1. bulk crystalline NiCl2 (R-3m), etch reaction NiCl2(s) + 2 HI(g) → NiI2(g) + 2 HCl(g): ωB97M-V//r²SCAN+rVV10 (remark: only r2SCAN+rVV10 has a lab check's verdict) ΔE_overall per atom removed 2.25 eV
2. cyclo-C(CCH)CHCHCHCHCH adsorbed on Mo(110): rev-vdW-DF2 (remark: this method missed its lab check) ΔE_ads (negative for stable adsorption) -5.59 eV, E_f (vs. CH4(g), H2(g)) 5.35 eV
3. Zr2PbC (P63/mmc), r2SCAN structure: r²SCAN G/A (ballistic) across (0001) 0.272 ×10¹⁵ S/m², G/A (ballistic) across (10-10) 0.622 ×10¹⁵ S/m², G/A (ballistic) across (11-20) 0.621 ×10¹⁵ S/m², G/A (ballistic) across (10-11) 0.617 ×10¹⁵ S/m²
4. additional ruthenium atom in the amorphous Nb2O5 matrix, Fermi level at the middle of the band gap: PBEsol on r²SCAN geometries (remark: not checked against measurements; a learned potential made the glass) minimum-energy charge state q 3 e
5. SiO2(101) (α-cristobalite, single SiOH: 4.9 nm⁻²), N atom (in a molecule with no bond to the surface; bonded to H and 2 C; donating an H bond to O) of intact adsorbed pyrrole, areal coverage of 0.61 per square nanometer: PBEsol ΔSCF on r²SCAN+rVV10 geometries (remark: not checked against measurements) core-level N 1s binding-energy shift (relative to N bonded to H and 2 C in gaseous pyrrole) -0.51 eV
6. amorphous In-Ga-Zn oxide (In:Ga:Zn = 1:3:6), In atom (with a share of the trapped electrons; neighbours O at 2.07, 2.14 and 2.23 Å; nearest metal Zn at 2.59 Å; 2.91 Å from the defect) at interstitial H (charge -1; as a hydroxyl; nearest metals Zn at 2.4 Å, Zn at 2.7 Å, In at 2.7 Å, In at 2.7 Å and In at 2.8 Å): HSE06 ΔSCF on r²SCAN geometries (remark: not checked against measurements; a learned potential made the glass; metals trap two of the electrons, and in HSE06 such forms are almost never as stable as charge +1; includes a lasting rearrangement of the glass; without the cell's charged background, about 0.2 eV higher per unit of positive charge) In 3d BE shift vs. mean In BE of the defect-free film -0.06 eV
7. single palladium adatom on a suspended pristine graphene membrane, in its adsorbed configuration: r²SCAN+rVV10 electrons lost by Pd according to Bader charge analysis 0.19 e, Hirshfeld spin moment of Pd 0.00 μB, net spin magnetization 0 μB, shortest Pd-C distance 2.16 Å
8. HF adsorbed on monolayer WS2 (freestanding), adsorbed as the whole molecule, 0.72 per square nanometre: r²SCAN+rVV10 adsorbate net charge from Bader analysis -0.03 e, adsorption-induced vacuum level shift 0.39 eV
9. Hf-doped stepped Ru(10-15) (one dopant atom on the Ru site 0.8 Å below the surface): r²SCAN+rVV10 on rescaled rev-vdW-DF2 geometries (remark: the same calculation in rev-vdW-DF2 missed its lab check on pure metals) substitutional formation energy E_form (Hf supplied by solid hafnium, Ru removed to solid ruthenium) -1.92 eV, energy change on moving the impurity to this site from an equivalent site 3.9 Å below the surface -0.92 eV
10. CH3 bound to hydroxylated monoclinic ZrO2(-111), areal density of bridging OH 4.5/nm², adsorbed as the whole molecule, 0.75 per square nanometre: ωB97M-V//r²SCAN+rVV10 (remark: not checked against measurements) binding energy to the surface (negative if bound) -0.42 eV
11. gaseous Cr(acac)⁻, septet, anion of: (acetylacetonato)chromium: B2GP-PLYP-D3(BJ)//ωB97X-D3(BJ) (remark: the triplet is spin-contaminated, so the true gap may differ much) electronic energy of the triplet relative to the septet 0.33 eV
12. polar orthorhombic (Pca21) HfO2, (011) film, +3% epitaxial strain: LDA (remark: not checked against measurements) unit-cell edge length a 5.338 Å, lattice constant b 4.986 Å, c-axis lattice constant 5.024 Å
13. (0001)-oriented wurtzite-type GaN between Mo-terminated MoN(0001) electrodes at zero bias, 8 cation planes thick, NiAs-type MoN strained to fit the film, single domain: PBEsol with a finer k-mesh on r²SCAN+rVV10 geometries (remark: the same calculation in HSE06 missed its lab check; an interface reacted; carriers spilled into the film in r2SCAN+rVV10, so barriers and fields reflect a pinned band edge, not the interface; in GaN, electron barriers came out too high and hole barriers too low) n-type Schottky barrier with polarisation pointing away from the interface -0.33 eV, Schottky barrier for electrons Φ_Bn (P toward the contact) 0.20 eV, E_F − E_V at the interface that the polarisation points away from 2.22 eV, Schottky barrier for holes Φ_Bp (P toward the contact) 1.69 eV
14. isolated Fe⁰–Tl⁰ atom pair, most stable electronic state found within the spin-unrestricted approach: scalar-relativistic MP2 (remark: less sure, as one determinant describes the pair poorly; unlike r2SCAN's) net unpaired electron count at an internuclear distance of 1.4 Å 3, net unpaired electron count at an internuclear distance of 1.5 Å 5, net unpaired electron count at an internuclear distance of 1.8 Å 5
15. the gas-phase reaction PtF3 → PtF2 + F: optB88-vdW//PBE0-D3(BJ) (remark: not checked against measurements; spin-orbit coupling is treated only roughly) Δ_rH(298 K) 256.1 kJ mol⁻¹
16. Ge:Si (Fd-3m, [Si] = 2.0×10²⁰ cm⁻³, 0.463% of Ge sites), neutral dopants on a regular lattice, r2SCAN cell of the dopant-free crystal, SOC off, L valley used for the CBM: LAK on r²SCAN geometries (remark: not checked against measurements) Γ-valley offset from the conduction band edge in the undoped material 0.032 eV, change from undoped to doped in the band-edge-referenced energy of the conduction valley at k = 0 0.005 eV, energy separation of the Δ valley at 0.81 ΓX from the conduction band edge in the undoped material 0.301 eV, energy shift upon doping of the conduction valley at 0.81 of the Γ–X distance, measured from the band edge -0.004 eV
17. an extra Ru atom in amorphous La2O3, charge +3, Fermi level at mid-gap, mean over cells' lowest sites: PBEsol on r²SCAN geometries (remark: not checked against measurements; a learned potential made the glass; the glass settled further in some cells; this method may prefer other sites) solution energy relative to bulk Ru 1.75 eV, solution energy relative to an isolated Ru atom -6.02 eV
18. t-phase Hf0.25Zr0.75O2 (P42/nmc) with 6.25% Sc (cation-site basis) and 1.56% compensating O vacancies (O-site basis), unstressed, disorder represented by a single Zr23Hf7Sc2O63 quasirandom cell: r²SCAN+rVV10 mass density 6.942 g cm⁻³, effective IR-active phonon frequency 211 1/cm
19. zinc-blende BP, substitutional W impurity at the B site, q = +1, 2 unpaired spins: PBEsol (partly with r²SCAN force constants) + T-matrix (remark: not checked against measurements; leaves out scattering by the defect's spin or reorientation; from a small supercell, whose images affect the defect strongly) ν_res for phonon scattering 2.5 THz
20. GaN (P63mc), ordered alloy with In on 1 of 6 Ga sites, wurtzite structure, neutral Ga5InN6 cell of symmetry P31m, in shear on (10-10) along [-12-10], other stresses relaxed: r²SCAN shear component of the Cauchy stress at an imposed shear strain of 21% 16.4 GPa, shear component of the Cauchy stress at an imposed shear strain of 24.5% 17.5 GPa, shear component of the Cauchy stress at an imposed shear strain of 28% 17.7 GPa, shear component of the Cauchy stress at an imposed shear strain of 31.5% 17.2 GPa
21. monoclinic (P21/c) ZrO2 with Ba on 9.38% of the cation sites and compensating vacancies on 4.69% of the O sites, stress-free, one quasi-random Zr29Ba3O61 cell: LDA (remark: not checked against measurements; the polar phase is strongly distorted) energy above the polar orthorhombic phase (Pca2_1) 15.5 meV per formula unit
22. Al3Sc (Pm-3m), free-standing 1.18 nm thick (111) film, 5 atomic layers, with 3.5 Cl atoms/nm² adsorbed in an ordered layer on the top face, 300 K, current along [10-1]: PBEsol on rescaled r²SCAN geometries (remark: not checked against measurements) ballistic conductance per unit width for a Fermi level shift of -0.2 eV 5.35 G₀/nm, ballistic conductance per unit width for a Fermi level shift of -0.1 eV 4.57 G₀/nm, ballistic conductance per unit width for a Fermi level shift of +0.1 eV 4.16 G₀/nm, ballistic conductance per unit width for a Fermi level shift of +0.2 eV 4.14 G₀/nm
23. β-Ga2O3, substitutional P impurity at the O site, charge +2, spin 1/2, on the O site with 3 Ga at a mean 1.91 Å, about C1 symmetry, nucleus: O with 3 Ga at 1.84 to 1.99 Å, 2.87 Å from the atom with the most spin: DD-PBE0 on HSE06 geometries (remark: this charge is never the stable one) ¹⁷O hyperfine coupling (A_xx + A_yy + A_zz)/3 -33.0 MHz, axial component of the ¹⁷O hyperfine tensor, (A∥ − A_iso)/2 -9.16 MHz, electric quadrupole interaction constant eQV_zz/h of O-17 5.43 MHz, atomic spin population (Voronoi partitioning) 0.058 electrons
24. freestanding (101)-oriented Hf0.5Zr0.5O2 thin film 8 cation layers thick, cut from the ferroelectric orthorhombic Pca2_1 phase, polarization along the c axis, alternating Hf/Zr layers, per 37 Å² surface cell: 3 adsorbed H2O per side, 1 H⁺ moved from the positive to the negative side: r²SCAN+rVV10 (remark: not checked against measurements) distance between cation planes 1 and 2, counting from the positively polarised side 1.641 Å, distance between cation planes 2 and 3, counting from the positively polarised side 1.907 Å, distance between cation planes 3 and 4, counting from the positively polarised side 1.780 Å, distance between cation planes 4 and 5, counting from the positively polarised side 1.828 Å, distance between cation planes 5 and 6, counting from the positively polarised side 1.804 Å, distance between cation planes 6 and 7, counting from the positively polarised side 1.841 Å